DFT results

amorphous ternary oxide containing gallium and zinc in a mole ratio of 1 to 5, Zn atom (bonded to 4 O; 3.30 Å from the defect) (the lower in shift of 2 such) at an O vacancy holding one H (charge -1; as H on metal; the missing O was bonded to 1 Ga and 3 Zn; nearest metals Ga at 1.6 Å, Zn at 1.7 Å, Zn at 2.1 Å, Zn at 2.2 Å and Zn at 3.0 Å); r²SCAN (remark: not checked against measurements; a learned potential made the glass; it may ionize in a larger cell; metals trap two of the electrons, and in HSE06 such forms are almost never as stable as charge +1; without the cell's charged background, about 0.2 eV higher per unit of positive charge; with the core hole its sign may differ); Zn 1s BE shift (initial state only) vs. mean Zn BE of the defect-free film: -0.59 eV; ΔEB(Zn 1s, initial state) with respect to the same site in the defect-free cell: -0.23 eV
defect complex of an oxygen vacancy and an added hydrogen atom near the a-Al2O3/a-SiO2 heterointerface, depth in a-SiO2 = 1.7 Å, relative to interface 1; r²SCAN (remark: one site in one model; this method missed its lab check); equilibrium Si-H bond length, charge state +1: 1.453 angstrom; ωe of the Si-H stretch, charge state +1: 2383 cm⁻¹; Si-H stretch wavenumber with anharmonic correction, charge +1: 2319 cm⁻¹; harmonic Si–D stretching frequency, charge state +1: 1715 cm⁻¹; anharmonic fundamental Si–²H stretch wavenumber, charge state +1: 1681 cm⁻¹
Al on Sn's site in free-standing monolayer SnO; HSE06 (remark: such sites, shapes and spins missed their lab check); total magnetic moment (spin only) in charge state +1: 0.0 Bohr magnetons; Al–O bond length to the nearest neighbor (q = +1): 1.76 angstrom; QB(Al) at q = +1: 2.55 e; total magnetic moment (spin only) in charge state 0: 1 Bohr magnetons; Al–O bond length to the nearest neighbor (q = 0): 1.71 angstrom; QB(Al) at q = 0: 2.54 e
a single Nb adatom at an A step (with a square microfacet) of Pt(111); transition-state theory on PBEsol (remark: the same calculation in r2SCAN+rVV10 missed its lab check on barriers; the adatom is metastable, as it's lower once it enters or rearranges the surface; only a scale, as the barrier is under 3 kT); terrace diffusion hop rate per path at 400 °C: 2.2e+11 s⁻¹